Calculated properties

With r2SCAN+rVV10, we obtain for C4H12O14P2Zn (space group No. 2) an ω_max of 3594 1/cm, a highest longitudinal-optic mode frequency at the Brillouin zone centre of 3594 1/cm, a DOS-weighted average phonon frequency ω_av of 977 1/cm, a θ_D (from mean phonon frequency) of 1873 K, a widest phononic band gap of 1017 1/cm and a zero-point energy (ZPE) of 181.6 meV atom⁻¹.
With r2SCAN+rVV10, we obtain for Mn2GeSe4 (space group No. 121) an ω_max of 289 1/cm, a highest longitudinal-optic mode frequency at the Brillouin zone centre of 289 1/cm, a DOS-weighted average phonon frequency ω_av of 157 1/cm, a θ_D (from mean phonon frequency) of 301 K, a widest phononic band gap of 11 1/cm and a zero-point energy (ZPE) of 29.2 meV atom⁻¹.
With DFT (r2SCAN), we obtain for Cu3YS3 (space group No. 162) an ω_max of 339 1/cm, a DOS-weighted average phonon frequency ω_av of 176 1/cm, a θ_D (from mean phonon frequency) of 338 K, a widest phononic band gap of 41 1/cm, a zero-point energy (ZPE) of 32.7 meV atom⁻¹ and a constant-volume specific heat (Cv, 298 K) of 0.432 kJ/(kg K).
Calculations on ordered CaSe0.75S0.25 (space group No. 13) with r2SCAN+rVV10 yield an ω_max of 297 1/cm, a highest longitudinal-optic mode frequency at the Brillouin zone centre of 297 1/cm, a DOS-weighted average phonon frequency ω_av of 167 1/cm, a θ_D (from mean phonon frequency) of 320 K, a widest phononic band gap of 0 1/cm and a zero-point energy (ZPE) of 31.0 meV atom⁻¹.
Calculations on Gd2W2O9 (space group P-1) with DFT (r2SCAN) yield an ω_max of 943 1/cm, a highest longitudinal-optic mode frequency at the Brillouin zone centre of 935 1/cm, a DOS-weighted average phonon frequency ω_av of 367 1/cm, a θ_D (from mean phonon frequency) of 704 K, a widest phononic band gap of 38 1/cm and a zero-point energy (ZPE) of 68.2 meV atom⁻¹.
With DFT (r2SCAN), we obtain for CoFe2 (space group No. 65) an ω_max of 333 1/cm, a DOS-weighted average phonon frequency ω_av of 233 1/cm, a θ_D (from mean phonon frequency) of 447 K, a widest phononic band gap of 0 1/cm, a zero-point energy (ZPE) of 43.3 meV atom⁻¹ and a constant-volume specific heat (Cv, 298 K) of 0.393 kJ/(kg K).
With DFT (r2SCAN), we obtain for AuMn3N (space group No. 221) an ω_max of 600 1/cm, a DOS-weighted average phonon frequency ω_av of 254 1/cm, a θ_D (from mean phonon frequency) of 487 K, a widest phononic band gap of 137 1/cm, a zero-point energy (ZPE) of 47.2 meV atom⁻¹ and a constant-volume specific heat (Cv, 298 K) of 0.285 kJ/(kg K).
With r2SCAN+rVV10, we obtain for GaSiS3 (space group No. 162) an ω_max of 596 1/cm, a DOS-weighted average phonon frequency ω_av of 261 1/cm, a θ_D (from mean phonon frequency) of 500 K, a widest phononic band gap of 96 1/cm, a zero-point energy (ZPE) of 48.5 meV atom⁻¹ and a constant-volume specific heat (Cv, 298 K) of 0.551 kJ/(kg K).
With r2SCAN+rVV10, we obtain for C6H6N2O8U (space group No. 7) an ω_max of 3524 1/cm, a highest longitudinal-optic mode frequency at the Brillouin zone centre of 3524 1/cm, a DOS-weighted average phonon frequency ω_av of 899 1/cm, a θ_D (from mean phonon frequency) of 1725 K, a widest phononic band gap of 1162 1/cm and a zero-point energy (ZPE) of 167.2 meV atom⁻¹.
With DFT (r2SCAN), we obtain for PdSnF6 (space group R-3) an ω_max of 621 1/cm, a highest longitudinal-optic mode frequency at the Brillouin zone centre of 620 1/cm, a DOS-weighted average phonon frequency ω_av of 273 1/cm, a θ_D (from mean phonon frequency) of 524 K, a widest phononic band gap of 122 1/cm and a zero-point energy (ZPE) of 50.8 meV atom⁻¹.
With DFT (r2SCAN), we obtain for Li2O2 (space group No. 136) an ω_max of 881 1/cm, a DOS-weighted average phonon frequency ω_av of 414 1/cm, a θ_D (from mean phonon frequency) of 794 K, a widest phononic band gap of 145 1/cm, a zero-point energy (ZPE) of 77.0 meV atom⁻¹ and a constant-volume specific heat (Cv, 298 K) of 1.55 kJ/(kg K).
With r2SCAN+rVV10, we obtain for Zn3Sb2 (space group C2/m) (remark: may be too low, without LO-TO splitting) an ω_max of 237 1/cm.